First-principles data

Q: What does MS0 give for HfTaAl₄ [F4̄3m]?
A: The average DOS within approximately ±0.4 eV of the Fermi level is 0.446 states/eV per atom.

Task: estimate the DFT-r2SCAN result for PtAu₃ [Pmm2].
Answer: average DOS within approximately ±0.4 eV of the Fermi level 0.406 states/eV per atom

Task: estimate the optB88-vdW result for the point defect Na(Ti) in α-TiAu (25% Na).
Answer: average DOS within approximately ±0.4 eV of the Fermi level 1.112 states/eV per atom

Task: estimate the GAM result for the point defect As(S) (site 3 of 6) in Ge₃Bi₂S₆ [Cm] (1 in 18).
Answer: average DOS within approximately ±0.4 eV of the Fermi level 0.167 states/eV per atom

Q: What does DFT-r2SCAN give for a neutral Cr-on-Fe antisite in Cr2FeGaN [P4/mmm] (30-atom cell) (remark: doubtful: the cell may not be fully relaxed)?
A: The average DOS within approximately ±0.4 eV of the Fermi level is 0.673 states/eV per atom and the degree of spin polarisation around E_F is -8.50 %.

Task: estimate the DFT-PBEsol result for the neutral point defect Ti(Nb) in Ti₄NbCN₄ [I4/mmm] (50-atom cell).
Answer: average DOS within approximately ±0.4 eV of the Fermi level 0.407 states/eV per atom

Task: estimate the DFT-HSE06 result for the neutral point defect V(Rh) (site 5 of 5) in Rh₁₄CuAl [P4/mmm] (32-atom cell).
Answer: average DOS within approximately ±0.4 eV of the Fermi level 0.846 states/eV per atom

Task: estimate the DFT-PBEsol result for Ga substituting for Cu (next to 2 Ag, 6 Cu and 4 Pd) in Pd2AgCu5 [I4/mmm] (1 in 20).
Answer: average DOS within approximately ±0.4 eV of the Fermi level 0.318 states/eV per atom

Task: estimate the DFT-r2SCAN result for ZrTa4 [I4/m].
Answer: average DOS within approximately ±0.4 eV of the Fermi level 1.289 states/eV per atom

Q: What does r2SCAN+SOC give for Zn substituting for Ge in L12 Ni3Ge [Pm-3m] (1 in 8)?
A: The average DOS within approximately ±0.4 eV of the Fermi level is 0.769 states/eV per atom.

Q: What does r2SCAN+SOC give for the neutral point defect Bi(Ag) (4-fold site) in Ba₂YAg₃Bi₄ [P4̄m2] (30-atom cell)?
A: The average DOS within approximately ±0.4 eV of the Fermi level is 0.324 states/eV per atom.

Q: What does DFT-PBEsol give for the neutral point defect Mn(Rh) in MgMnRh₂ [P4/mmm] (32-atom cell)?
A: The average DOS within approximately ±0.4 eV of the Fermi level is 0.639 states/eV per atom, the degree of spin polarisation around E_F is -0.50 %, the net spin magnetisation per cell is 3.893 μ_B and the maximum atom-resolved spin moment is 3.469 μ_B.

Q: What does DFT-PBEsol give for Hf3NbAl2 [P-3m1]?
A: The average DOS within approximately ±0.4 eV of the Fermi level is 0.785 states/eV per atom.

Task: estimate the r2SCAN+rVV10 result for CrSnO₂ [P6₃/mmc] (remark: doubtful).
Answer: average DOS within approximately ±0.4 eV of the Fermi level 0.126 states/eV per atom

Task: estimate the optB88-vdW result for Y₆RuIn₂ [P6̄2m].
Answer: average DOS within approximately ±0.4 eV of the Fermi level 1.258 states/eV per atom

Task: estimate the r2SCAN+D3(BJ) result for the neutral point defect Asᵢ in Te₃As₄ [C2/m] (42-atom cell).
Answer: average DOS within approximately ±0.4 eV of the Fermi level 0.305 states/eV per atom